Relaxed structures from a DFT study of an adlayer of HfCp on Hf/N-terminated HfN(100)

They can include metastable forms and reference structures, such as a clean host or a free molecule. Learned potentials proposed many of the starting structures, and made any amorphous part.

A slab (C25H25Hf65N60), relaxed in rev-vdW-DF2 with the first 60 atoms held:
175
Lattice="13.205 0 0 -6.2141 11.6514 0 0 0 27.5" pbc="T T F"
N 0.01 0 6
Hf 8.166 0.388 6
N 3.117 0.777 6
Hf 11.273 1.165 6
N 6.224 1.554 6
Hf 1.175 1.942 6
N 9.331 2.33 6
Hf 4.282 2.719 6
N -0.767 3.107 6
Hf 7.389 3.495 6
N 2.34 3.884 6
Hf 10.496 4.272 6
N 5.447 4.661 6
Hf 0.398 5.049 6
N 8.554 5.437 6
Hf 3.505 5.826 6
N -1.544 6.214 6
Hf 6.613 6.603 6
N 1.563 6.991 6
Hf -3.485 7.379 6
N 4.671 7.768 6
Hf -0.378 8.156 6
N 7.778 8.544 6
Hf 2.729 8.933 6
N -2.32 9.321 6
Hf 5.836 9.71 6
N 0.787 10.098 6
Hf -4.262 10.486 6
N 3.894 10.875 6
Hf -1.155 11.263 6
Hf 0.01 0 8.265
N 8.166 0.388 8.265
Hf 3.117 0.777 8.265
N 11.273 1.165 8.265
Hf 6.224 1.554 8.265
N 1.175 1.942 8.265
Hf 9.331 2.33 8.265
N 4.282 2.719 8.265
Hf -0.767 3.107 8.265
N 7.389 3.495 8.265
Hf 2.34 3.884 8.265
N 10.496 4.272 8.265
Hf 5.447 4.661 8.265
N 0.398 5.049 8.265
Hf 8.554 5.437 8.265
N 3.505 5.826 8.265
Hf -1.544 6.214 8.265
N 6.613 6.603 8.265
Hf 1.563 6.991 8.265
N -3.485 7.379 8.265
Hf 4.671 7.768 8.265
N -0.378 8.156 8.265
Hf 7.778 8.544 8.265
N 2.729 8.933 8.265
Hf -2.32 9.321 8.265
N 5.836 9.71 8.265
Hf 0.787 10.098 8.265
N -4.262 10.486 8.265
Hf 3.894 10.875 8.265
N -1.155 11.263 8.265
Hf 8.169 0.37 10.519
Hf 11.278 1.149 10.515
Hf 1.184 1.937 10.532
Hf 4.263 2.725 10.532
Hf 7.38 3.509 10.516
Hf 10.481 4.274 10.512
Hf 0.421 5.055 10.515
N 8.551 5.437 10.547
Hf -3.498 7.378 10.511
N 4.673 7.77 10.531
Hf -0.37 8.163 10.517
N 0.785 10.099 10.548
Hf -1.163 11.248 10.523
N 0.015 0.007 10.575
N 3.12 0.769 10.571
N 6.217 1.553 10.564
N 9.326 2.324 10.551
N -0.768 3.111 10.565
N 2.34 3.886 10.573
N 5.445 4.66 10.592
Hf 3.508 5.828 10.595
N -1.539 6.212 10.562
Hf 6.617 6.606 10.601
N 1.568 6.997 10.578
N 7.781 8.547 10.552
Hf 2.732 8.938 10.602
N -2.329 9.317 10.585
Hf 5.844 9.72 10.579
Hf -4.27 10.484 10.625
N 3.898 10.873 10.577
Hf 6.234 1.535 12.692
Hf 9.323 2.342 12.688
Hf -0.788 3.129 12.7
Hf -1.555 6.195 12.693
Hf 0 0.091 12.843
N 8.155 0.418 12.835
Hf 3.117 0.786 12.786
N 11.262 1.21 12.815
N 1.157 1.981 12.813
N 4.297 2.692 12.813
N 7.381 3.47 12.82
Hf 2.318 3.879 12.796
N 10.503 4.26 12.832
Hf 5.453 4.597 12.829
N 0.367 5.045 12.813
Hf 8.587 5.405 12.758
N 3.505 5.837 12.786
Hf 1.504 6.976 12.814
N -3.448 7.33 12.774
Hf 4.683 7.771 12.792
N -0.398 8.128 12.826
Hf 7.847 8.504 12.825
N 2.719 8.953 12.847
Hf -2.298 9.268 12.787
N 5.848 9.742 12.758
Hf 0.77 10.107 12.752
N -4.249 10.481 12.847
Hf 3.864 10.964 12.818
N -1.152 11.265 12.789
N 6.642 6.565 12.853
H -0.291 9.947 14.663
H 9.347 4.673 14.759
H 3.356 1.732 14.863
Hf 5.876 9.687 14.949
H 1.777 3.07 15.02
Hf 3.466 5.882 14.97
Hf -4.385 10.421 15.048
Hf 6.556 6.722 15.101
Hf 2.877 8.923 15.089
C 0.571 9.799 15.332
H -1.207 11.352 15.269
C 8.581 5.162 15.383
C 3.117 0.839 15.458
H 7.71 0.188 15.592
H 7.043 3.54 15.607
C 2.192 3.889 15.624
H 0.417 5.254 15.756
C -2.143 11.486 15.784
C 7.472 4.471 15.969
H -3.517 7.005 16.041
H 0.033 7.725 15.996
C 1.345 10.829 15.965
C 1.406 4.978 16.117
C 8.881 6.294 16.211
C 0.593 8.639 16.173
H 4.194 3.104 16.317
C 3.396 3.836 16.408
C 2.075 0.791 16.453
H 1.257 1.496 16.55
C 5.974 8.466 16.834
C 4.659 9.206 16.857
C -2.603 10.786 16.922
C 7.037 9.498 17.048
C 7.081 5.183 17.123
C 2.135 5.609 17.149
C 4.989 10.601 17.145
C 1.84 10.295 17.166
H 4.289 11.433 17.162
C 3.359 4.901 17.331
C 7.975 6.286 17.282
H 3.833 8.671 17.345
C 1.38 8.956 17.297
C 6.361 10.754 17.27
H 13.051 0.066 17.421
H 5.967 7.525 17.396
H -2.094 9.949 17.397
C -3.797 11.415 17.36
H 8.013 9.23 17.453
H 1.796 6.445 17.746
H 6.283 4.9 17.804
H 2.475 10.806 17.882
H 4.118 5.136 18.071
H 7.945 7.014 18.089
H 1.584 8.316 18.151
H -4.369 11.132 18.24

A slab (C30H30Hf66N60), relaxed in rev-vdW-DF2 with the first 60 atoms held:
186
Lattice="13.205 0 0 -6.2141 11.6514 0 0 0 27.5" pbc="T T F"
N 0.01 0 6
Hf 8.166 0.388 6
N 3.117 0.777 6
Hf 11.273 1.165 6
N 6.224 1.554 6
Hf 1.175 1.942 6
N 9.331 2.33 6
Hf 4.282 2.719 6
N -0.767 3.107 6
Hf 7.389 3.495 6
N 2.34 3.884 6
Hf 10.496 4.272 6
N 5.447 4.661 6
Hf 0.398 5.049 6
N 8.554 5.437 6
Hf 3.505 5.826 6
N -1.544 6.214 6
Hf 6.613 6.603 6
N 1.563 6.991 6
Hf -3.485 7.379 6
N 4.671 7.768 6
Hf -0.378 8.156 6
N 7.778 8.544 6
Hf 2.729 8.933 6
N -2.32 9.321 6
Hf 5.836 9.71 6
N 0.787 10.098 6
Hf -4.262 10.486 6
N 3.894 10.875 6
Hf -1.155 11.263 6
Hf 0.01 0 8.265
N 8.166 0.388 8.265
Hf 3.117 0.777 8.265
N 11.273 1.165 8.265
Hf 6.224 1.554 8.265
N 1.175 1.942 8.265
Hf 9.331 2.33 8.265
N 4.282 2.719 8.265
Hf -0.767 3.107 8.265
N 7.389 3.495 8.265
Hf 2.34 3.884 8.265
N 10.496 4.272 8.265
Hf 5.447 4.661 8.265
N 0.398 5.049 8.265
Hf 8.554 5.437 8.265
N 3.505 5.826 8.265
Hf -1.544 6.214 8.265
N 6.613 6.603 8.265
Hf 1.563 6.991 8.265
N -3.485 7.379 8.265
Hf 4.671 7.768 8.265
N -0.378 8.156 8.265
Hf 7.778 8.544 8.265
N 2.729 8.933 8.265
Hf -2.32 9.321 8.265
N 5.836 9.71 8.265
Hf 0.787 10.098 8.265
N -4.262 10.486 8.265
Hf 3.894 10.875 8.265
N -1.155 11.263 8.265
Hf 8.179 0.381 10.508
N 3.117 0.78 10.544
Hf 1.158 1.933 10.518
Hf 4.278 2.721 10.514
Hf 7.402 3.511 10.517
Hf 10.496 4.265 10.51
N 5.444 4.659 10.544
Hf 0.387 5.056 10.521
Hf 3.506 5.845 10.518
Hf -0.372 8.16 10.511
N 7.78 8.543 10.538
Hf -1.163 11.245 10.517
N 0.007 -0.001 10.558
Hf 11.275 1.163 10.572
N 6.229 1.551 10.553
N 9.331 2.325 10.593
N -0.77 3.107 10.616
N 2.332 3.889 10.559
N 8.561 5.442 10.59
N -1.548 6.217 10.604
Hf 6.609 6.603 10.602
N 1.562 6.994 10.617
Hf -3.483 7.378 10.595
N 4.67 7.77 10.559
Hf 2.731 8.932 10.573
N -2.321 9.313 10.59
Hf 5.835 9.709 10.566
N 0.792 10.101 10.594
Hf -4.264 10.489 10.601
N 3.891 10.877 10.556
Hf 3.13 0.815 12.744
Hf 6.23 1.551 12.672
Hf 2.322 3.894 12.682
N 10.5 4.251 12.705
Hf 5.419 4.631 12.745
N -0.358 8.163 12.705
N 5.858 9.695 12.723
Hf 0.04 0.046 12.82
N 8.114 0.42 12.752
N 11.269 1.186 12.808
N 1.195 1.983 12.783
Hf 9.306 2.322 12.846
N 4.276 2.723 12.773
N 7.387 3.477 12.817
Hf 8.576 5.401 12.829
N 3.478 5.788 12.783
Hf -1.543 6.213 12.8
N 6.604 6.555 12.847
N -3.476 7.374 12.818
Hf 4.643 7.718 12.822
Hf 7.806 8.528 12.808
N 2.708 8.927 12.807
Hf -2.279 9.32 12.829
Hf 0.782 10.125 12.846
N -4.225 10.518 12.848
Hf 3.865 10.893 12.83
N -1.141 11.274 12.819
Hf -0.767 3.117 12.877
N 0.389 5.054 12.883
Hf 1.554 6.986 12.877
H 3.623 1.804 14.678
H 4.733 3.763 14.684
H 9.24 3.587 14.87
H -1.508 4.221 14.938
H 0.23 7.123 14.936
H -0.367 9.59 14.867
Hf 5.91 9.663 14.922
Hf 11.289 0.915 15.055
Hf 6.565 6.661 15.094
Hf -3.489 7.381 15.069
Hf 2.95 9.043 15.051
Hf -4.345 10.504 15.097
C 9.958 2.813 15.232
C 0.653 9.32 15.231
C 3.236 1.004 15.33
C 11.415 3.213 15.301
C 5.288 4.456 15.335
C 0.985 7.846 15.3
H 7.274 3.439 15.518
H -1.17 11.357 15.58
C 4.07 0.018 15.941
C 6.561 4.157 15.909
H 1.288 1.903 15.973
H 3.618 5.771 16.039
C 2.088 1.195 16.166
C 4.618 5.381 16.2
H -0.896 5.842 16.303
C 9.675 2.094 16.48
C 1.155 9.908 16.479
C -1.309 2.724 16.593
C 1.644 7.652 16.592
C -1.78 6.367 16.657
H 8.708 1.678 16.756
C 6.354 8.508 16.827
C 7.131 9.831 16.823
H 1.069 10.958 16.754
H 9.922 4.719 16.869
H -1.056 8.477 16.87
H -0.312 2.892 16.996
C -3.027 5.767 16.981
H 1.962 6.692 16.996
C -1.853 7.749 16.982
C 4.929 8.884 17.049
C 6.099 10.897 17.018
C 6.685 4.91 17.092
C -2.782 11.241 17.119
C 4.831 10.285 17.227
C 2.222 0.332 17.267
H 12.568 0.251 17.344
C 10.829 2.112 17.288
C 5.476 5.643 17.282
H 4.163 8.168 17.339
C 1.684 8.881 17.286
C 9.34 6.778 17.514
H 6.791 7.739 17.467
C -3.142 7.998 17.514
H -5.208 9.833 17.489
H 3.913 10.821 17.473
H 7.529 4.864 17.773
H -2.372 10.527 17.826
H 8.363 6.64 17.957
H -3.494 8.922 17.953
H 1.521 0.241 18.094
H 5.258 6.296 18.124
H 10.913 1.63 18.263
H 2.152 9.033 18.26

A slab (C30H30Hf66N60), relaxed in rev-vdW-DF2 with the first 60 atoms held:
186
Lattice="13.205 0 0 -6.2141 11.6514 0 0 0 27.5" pbc="T T F"
N 0.01 0 6
Hf 8.166 0.388 6
N 3.117 0.777 6
Hf 11.273 1.165 6
N 6.224 1.554 6
Hf 1.175 1.942 6
N 9.331 2.33 6
Hf 4.282 2.719 6
N -0.767 3.107 6
Hf 7.389 3.495 6
N 2.34 3.884 6
Hf 10.496 4.272 6
N 5.447 4.661 6
Hf 0.398 5.049 6
N 8.554 5.437 6
Hf 3.505 5.826 6
N -1.544 6.214 6
Hf 6.613 6.603 6
N 1.563 6.991 6
Hf -3.485 7.379 6
N 4.671 7.768 6
Hf -0.378 8.156 6
N 7.778 8.544 6
Hf 2.729 8.933 6
N -2.32 9.321 6
Hf 5.836 9.71 6
N 0.787 10.098 6
Hf -4.262 10.486 6
N 3.894 10.875 6
Hf -1.155 11.263 6
Hf 0.01 0 8.265
N 8.166 0.388 8.265
Hf 3.117 0.777 8.265
N 11.273 1.165 8.265
Hf 6.224 1.554 8.265
N 1.175 1.942 8.265
Hf 9.331 2.33 8.265
N 4.282 2.719 8.265
Hf -0.767 3.107 8.265
N 7.389 3.495 8.265
Hf 2.34 3.884 8.265
N 10.496 4.272 8.265
Hf 5.447 4.661 8.265
N 0.398 5.049 8.265
Hf 8.554 5.437 8.265
N 3.505 5.826 8.265
Hf -1.544 6.214 8.265
N 6.613 6.603 8.265
Hf 1.563 6.991 8.265
N -3.485 7.379 8.265
Hf 4.671 7.768 8.265
N -0.378 8.156 8.265
Hf 7.778 8.544 8.265
N 2.729 8.933 8.265
Hf -2.32 9.321 8.265
N 5.836 9.71 8.265
Hf 0.787 10.098 8.265
N -4.262 10.486 8.265
Hf 3.894 10.875 8.265
N -1.155 11.263 8.265
Hf 8.179 0.381 10.508
N 3.117 0.78 10.543
Hf 1.158 1.933 10.518
Hf 4.278 2.721 10.514
Hf 7.402 3.511 10.517
Hf 10.497 4.265 10.51
N 5.445 4.659 10.546
Hf 0.387 5.056 10.521
Hf 3.506 5.845 10.517
Hf -0.372 8.16 10.511
N 7.78 8.543 10.538
Hf -1.163 11.245 10.517
Hf 11.275 1.163 10.572
N 6.229 1.551 10.553
N 9.332 2.325 10.593
N -0.77 3.107 10.616
N 2.332 3.889 10.559
N 8.562 5.442 10.589
N -1.548 6.217 10.603
Hf 6.609 6.603 10.603
N 1.562 6.994 10.617
Hf -3.483 7.378 10.595
N 4.67 7.77 10.559
Hf 2.731 8.932 10.573
N -2.321 9.313 10.59
Hf 5.835 9.709 10.566
N 0.792 10.101 10.593
Hf -4.264 10.489 10.601
N 3.89 10.876 10.556
N -6.207 11.65 10.557
Hf 3.132 0.815 12.744
Hf 6.23 1.551 12.672
Hf 2.323 3.893 12.682
N 10.501 4.251 12.705
Hf 5.419 4.632 12.747
N -0.358 8.164 12.704
N 5.857 9.694 12.722
Hf 0.04 0.045 12.819
N 8.114 0.421 12.752
N 11.269 1.185 12.808
N 1.196 1.983 12.783
Hf 9.307 2.322 12.846
N 4.277 2.723 12.774
N 7.388 3.477 12.813
Hf 8.577 5.401 12.828
N 3.477 5.788 12.782
Hf -1.542 6.213 12.799
N 6.606 6.555 12.847
N -3.475 7.374 12.818
Hf 4.644 7.716 12.822
Hf 7.807 8.529 12.808
N 2.708 8.926 12.807
Hf -2.279 9.32 12.83
Hf 0.782 10.126 12.846
N -4.225 10.519 12.849
Hf 3.865 10.893 12.83
N -1.14 11.274 12.821
Hf -0.767 3.117 12.878
N 0.39 5.054 12.882
Hf 1.554 6.985 12.877
H 3.68 1.774 14.675
H 4.665 3.816 14.698
H 9.242 3.59 14.873
H -1.505 4.221 14.939
H 0.226 7.124 14.931
H -0.364 9.591 14.868
Hf 5.907 9.661 14.922
Hf 2.948 9.04 15.049
Hf 11.292 0.914 15.057
Hf 6.575 6.658 15.093
Hf -3.486 7.381 15.068
Hf -4.351 10.506 15.098
C 9.959 2.813 15.231
C 0.655 9.319 15.23
C 3.255 0.993 15.326
C 11.417 3.212 15.3
C 5.264 4.475 15.346
C 0.983 7.844 15.297
H 7.233 3.41 15.436
H -1.18 11.319 15.645
H 1.307 1.937 15.905
C 6.55 4.137 15.865
C 4.056 0.004 15.975
C 2.091 1.22 16.131
H 3.655 5.817 16.136
C 4.651 5.403 16.25
H -0.879 5.867 16.306
C 9.675 2.096 16.48
C 1.159 9.903 16.48
C -1.309 2.723 16.594
C 1.64 7.645 16.589
C -1.767 6.384 16.658
H 8.706 1.683 16.755
C 6.369 8.509 16.827
C 7.127 9.844 16.82
H 1.076 10.952 16.758
H 9.954 4.72 16.87
H -1.068 8.503 16.87
H -0.31 2.886 16.996
C -3.008 5.771 16.982
H 1.951 6.683 16.992
C -1.856 7.765 16.981
C 6.072 10.895 17.003
C 6.74 4.87 17.053
C 4.943 8.859 17.062
C -2.83 11.263 17.147
C 2.183 0.375 17.25
C 4.816 10.257 17.227
H 12.527 0.247 17.347
C 10.828 2.114 17.289
C 5.556 5.625 17.304
H 4.185 8.129 17.338
C 1.684 8.872 17.286
C 9.347 6.772 17.513
H 6.827 7.741 17.453
C -3.149 8.001 17.512
H -5.223 9.862 17.499
H 3.891 10.778 17.475
H 7.61 4.796 17.697
H -3.513 8.921 17.949
H -2.449 10.557 17.878
H 8.371 6.623 17.956
H 1.461 0.31 18.061
H 5.383 6.266 18.165
H 10.91 1.633 18.264
H 2.153 9.019 18.26

A slab (C30H30Hf66N60), relaxed in rev-vdW-DF2 with the first 60 atoms held:
186
Lattice="13.205 0 0 -6.2141 11.6514 0 0 0 27.5" pbc="T T F"
N 0.01 0 6
Hf 8.166 0.388 6
N 3.117 0.777 6
Hf 11.273 1.165 6
N 6.224 1.554 6
Hf 1.175 1.942 6
N 9.331 2.33 6
Hf 4.282 2.719 6
N -0.767 3.107 6
Hf 7.389 3.495 6
N 2.34 3.884 6
Hf 10.496 4.272 6
N 5.447 4.661 6
Hf 0.398 5.049 6
N 8.554 5.437 6
Hf 3.505 5.826 6
N -1.544 6.214 6
Hf 6.613 6.603 6
N 1.563 6.991 6
Hf -3.485 7.379 6
N 4.671 7.768 6
Hf -0.378 8.156 6
N 7.778 8.544 6
Hf 2.729 8.933 6
N -2.32 9.321 6
Hf 5.836 9.71 6
N 0.787 10.098 6
Hf -4.262 10.486 6
N 3.894 10.875 6
Hf -1.155 11.263 6
Hf 0.01 0 8.265
N 8.166 0.388 8.265
Hf 3.117 0.777 8.265
N 11.273 1.165 8.265
Hf 6.224 1.554 8.265
N 1.175 1.942 8.265
Hf 9.331 2.33 8.265
N 4.282 2.719 8.265
Hf -0.767 3.107 8.265
N 7.389 3.495 8.265
Hf 2.34 3.884 8.265
N 10.496 4.272 8.265
Hf 5.447 4.661 8.265
N 0.398 5.049 8.265
Hf 8.554 5.437 8.265
N 3.505 5.826 8.265
Hf -1.544 6.214 8.265
N 6.613 6.603 8.265
Hf 1.563 6.991 8.265
N -3.485 7.379 8.265
Hf 4.671 7.768 8.265
N -0.378 8.156 8.265
Hf 7.778 8.544 8.265
N 2.729 8.933 8.265
Hf -2.32 9.321 8.265
N 5.836 9.71 8.265
Hf 0.787 10.098 8.265
N -4.262 10.486 8.265
Hf 3.894 10.875 8.265
N -1.155 11.263 8.265
N 0.019 0.011 10.54
Hf 8.175 0.374 10.516
Hf 1.178 1.945 10.521
Hf 4.273 2.726 10.523
Hf 7.395 3.503 10.527
Hf 10.488 4.26 10.511
Hf 0.41 5.044 10.524
N 8.559 5.433 10.547
Hf -3.5 7.381 10.517
N 4.669 7.763 10.521
Hf -0.375 8.164 10.529
N 0.78 10.099 10.549
Hf -1.162 11.248 10.508
N 3.114 0.769 10.591
Hf 11.279 1.155 10.594
N 6.223 1.549 10.562
N 9.332 2.318 10.603
N -0.771 3.101 10.589
N 2.342 3.886 10.563
N 5.449 4.659 10.574
Hf 3.505 5.825 10.582
N -1.546 6.211 10.564
Hf 6.617 6.604 10.593
N 1.562 6.992 10.576
N 7.782 8.548 10.567
Hf 2.729 8.937 10.594
N -2.33 9.316 10.605
Hf 5.837 9.711 10.567
Hf -4.271 10.486 10.591
N 3.896 10.88 10.567
Hf 6.235 1.543 12.684
N 1.209 1.994 12.726
Hf 8.572 5.433 12.75
Hf -1.557 6.217 12.686
N 5.83 9.695 12.723
Hf 0.042 0.053 12.813
N 8.132 0.398 12.786
Hf 3.128 0.792 12.812
N 11.275 1.188 12.846
Hf 9.322 2.319 12.8
N 4.296 2.687 12.819
Hf -0.756 3.121 12.806
N 7.398 3.471 12.838
Hf 2.334 3.87 12.788
N 10.502 4.275 12.769
Hf 5.464 4.595 12.817
N 0.365 5.045 12.819
N 3.502 5.819 12.771
N 6.627 6.573 12.84
Hf 1.5 6.975 12.82
N -3.459 7.354 12.789
Hf 4.664 7.755 12.776
N -0.401 8.152 12.841
Hf 7.829 8.523 12.837
N 2.699 8.933 12.842
Hf -2.326 9.31 12.817
Hf 0.778 10.112 12.75
N -4.245 10.499 12.835
Hf 3.856 10.912 12.84
N -1.151 11.269 12.758
H 9.485 5.213 14.737
H 0.146 10.806 14.744
H 4.242 0.932 14.902
H -1.052 4.142 14.924
Hf 3.495 5.805 14.946
Hf 5.805 9.644 14.92
H 1.798 2.97 14.956
H 9.537 3.399 15.015
H -1.452 9.919 14.958
Hf 11.525 0.878 15.099
Hf 6.496 6.681 15.098
Hf 2.867 8.875 15.102
Hf -4.615 10.563 15.089
C 3.594 0.178 15.382
C -1.439 3.24 15.428
H 7.319 3.602 15.381
C 8.608 5.455 15.362
H -0.221 8.142 15.424
C 0.786 10.162 15.37
C 10.349 2.923 15.548
C 2.282 3.776 15.538
C -2.279 10.406 15.465
C 7.619 4.536 15.85
C 0.458 8.859 15.877
H 4.327 2.92 15.959
H 0.566 5.18 15.968
H 8.257 0.15 16.221
C 3.553 3.641 16.203
C 1.568 4.835 16.206
H -3.767 7.331 16.242
C 8.746 6.501 16.333
C 1.648 10.795 16.325
C 2.817 0.478 16.572
C -0.792 2.656 16.586
C 10.167 2.176 16.748
C -2.828 9.901 16.687
H 2.433 1.457 16.84
H 0.262 2.74 16.828
C 5.917 8.371 16.799
C 4.634 9.157 16.799
C 5.012 10.57 17.049
H 9.211 1.826 17.133
C 7.131 5.047 17.073
C 1.153 8.689 17.095
H -2.695 8.89 17.065
C 7 9.345 17.065
C 3.622 4.619 17.217
C 2.401 5.353 17.22
H 5.848 7.42 17.346
C 6.425 10.633 17.257
C 11.424 2.052 17.388
C 7.864 6.227 17.385
H 3.826 8.67 17.362
H 7.997 9.056 17.379
C 1.84 9.902 17.386
C -3.472 10.965 17.361
H 4.303 11.314 17.395
H 6.972 11.521 17.571
H 6.389 4.567 17.703
H 1.093 7.817 17.737
H 4.442 4.779 17.908
H 2.159 6.152 17.911
H 11.609 1.517 18.318
H 7.726 6.838 18.274
H 2.451 10.085 18.267
H -4.008 10.88 18.305

A slab (C30H30Hf66N60), relaxed in rev-vdW-DF2 with the first 60 atoms held:
186
Lattice="13.205 0 0 -6.2141 11.6514 0 0 0 27.5" pbc="T T F"
N 0.01 0 6
Hf 8.166 0.388 6
N 3.117 0.777 6
Hf 11.273 1.165 6
N 6.224 1.554 6
Hf 1.175 1.942 6
N 9.331 2.33 6
Hf 4.282 2.719 6
N -0.767 3.107 6
Hf 7.389 3.495 6
N 2.34 3.884 6
Hf 10.496 4.272 6
N 5.447 4.661 6
Hf 0.398 5.049 6
N 8.554 5.437 6
Hf 3.505 5.826 6
N -1.544 6.214 6
Hf 6.613 6.603 6
N 1.563 6.991 6
Hf -3.485 7.379 6
N 4.671 7.768 6
Hf -0.378 8.156 6
N 7.778 8.544 6
Hf 2.729 8.933 6
N -2.32 9.321 6
Hf 5.836 9.71 6
N 0.787 10.098 6
Hf -4.262 10.486 6
N 3.894 10.875 6
Hf -1.155 11.263 6
Hf 0.01 0 8.265
N 8.166 0.388 8.265
Hf 3.117 0.777 8.265
N 11.273 1.165 8.265
Hf 6.224 1.554 8.265
N 1.175 1.942 8.265
Hf 9.331 2.33 8.265
N 4.282 2.719 8.265
Hf -0.767 3.107 8.265
N 7.389 3.495 8.265
Hf 2.34 3.884 8.265
N 10.496 4.272 8.265
Hf 5.447 4.661 8.265
N 0.398 5.049 8.265
Hf 8.554 5.437 8.265
N 3.505 5.826 8.265
Hf -1.544 6.214 8.265
N 6.613 6.603 8.265
Hf 1.563 6.991 8.265
N -3.485 7.379 8.265
Hf 4.671 7.768 8.265
N -0.378 8.156 8.265
Hf 7.778 8.544 8.265
N 2.729 8.933 8.265
Hf -2.32 9.321 8.265
N 5.836 9.71 8.265
Hf 0.787 10.098 8.265
N -4.262 10.486 8.265
Hf 3.894 10.875 8.265
N -1.155 11.263 8.265
N 0.013 0.015 10.55
Hf 8.177 0.382 10.522
Hf 1.175 1.949 10.525
Hf 4.273 2.73 10.525
Hf 7.393 3.499 10.527
Hf 10.484 4.251 10.504
Hf 0.41 5.042 10.521
Hf -3.503 7.38 10.509
N 4.67 7.767 10.525
Hf -0.372 8.162 10.511
Hf -1.163 11.251 10.515
N 3.117 0.776 10.579
Hf 11.273 1.16 10.578
N 6.223 1.55 10.57
N 9.33 2.322 10.601
N -0.773 3.102 10.601
N 2.343 3.888 10.569
N 5.45 4.661 10.587
N 8.557 5.43 10.557
Hf 3.506 5.828 10.585
N -1.549 6.207 10.562
Hf 6.615 6.607 10.596
N 1.563 6.992 10.573
N 7.78 8.547 10.563
Hf 2.731 8.941 10.595
N -2.331 9.316 10.593
Hf 5.841 9.714 10.569
N 0.782 10.104 10.554
Hf -4.271 10.489 10.602
N 3.898 10.882 10.564
Hf 6.226 1.537 12.695
N 1.196 2 12.747
N 10.492 4.281 12.734
Hf -1.558 6.216 12.681
N 5.844 9.707 12.728
Hf 0.757 10.097 12.748
Hf 0.054 0.053 12.827
N 8.122 0.394 12.792
Hf 3.118 0.797 12.788
N 11.283 1.185 12.808
N 4.298 2.694 12.812
Hf -0.761 3.133 12.832
N 7.387 3.477 12.83
Hf 2.33 3.883 12.79
Hf 5.457 4.604 12.832
N 0.363 5.048 12.82
Hf 8.571 5.441 12.756
N 3.5 5.832 12.775
N 6.627 6.581 12.846
Hf 1.504 6.984 12.809
N -3.458 7.342 12.773
Hf 4.669 7.767 12.784
N -0.409 8.13 12.812
Hf 7.843 8.529 12.843
N 2.695 8.946 12.847
Hf -2.322 9.288 12.777
N -4.23 10.499 12.839
Hf 3.848 10.898 12.834
N -1.149 11.27 12.78
Hf 9.321 2.313 12.854
H -0.325 9.651 14.66
H 9.464 5.207 14.793
H 9.252 3.355 14.852
H -1.426 4.244 14.906
Hf 5.835 9.688 14.929
H 3.489 1.696 14.962
H 1.804 3.023 15.041
Hf 3.467 5.846 14.956
Hf 11.414 0.929 15.06
Hf 6.492 6.724 15.113
Hf 2.868 8.901 15.112
Hf -4.493 10.558 15.079
H -1.269 11.141 15.096
C 10.075 2.772 15.286
C -1.719 3.263 15.323
H 7.241 3.658 15.41
C 8.592 5.469 15.414
C 0.507 9.634 15.375
H 7.528 0.084 15.487
C 3.214 0.796 15.527
C 2.22 3.859 15.625
C -2.15 11.312 15.688
H 0.443 5.226 15.762
C 7.562 4.583 15.881
C 1.232 10.739 15.92
C 1.429 4.946 16.123
H 0.133 7.565 16.154
H 4.239 3.104 16.321
H -3.741 7.322 16.322
C 0.636 8.521 16.265
C 3.43 3.824 16.408
C 8.737 6.515 16.386
C 9.852 2.064 16.536
C 2.258 0.77 16.606
C -1.167 2.799 16.589
H 1.523 1.538 16.821
H 8.902 1.632 16.845
C 5.934 8.437 16.811
C 4.637 9.21 16.811
C -2.603 10.563 16.804
H -0.161 3.015 16.942
C 7.052 5.114 17.087
C 2.155 5.586 17.15
C 7.012 9.431 17.064
C 1.808 10.301 17.127
C 5.01 10.615 17.075
H -2.15 9.646 17.175
C 11.032 2.139 17.314
C 3.386 4.892 17.329
C 1.433 8.947 17.347
C 6.405 10.703 17.28
H 4.3 11.388 17.341
C 7.821 6.268 17.416
H 5.873 7.498 17.375
H 3.834 8.728 17.386
H 8.015 9.153 17.384
C -3.675 11.283 17.395
H 6.922 11.617 17.563
H 6.267 4.669 17.691
H 1.814 6.428 17.738
H 2.428 10.893 17.792
H 4.146 5.139 18.064
H 1.703 8.362 18.222
H 11.176 1.674 18.289
H 7.687 6.884 18.303
H -4.214 10.986 18.291
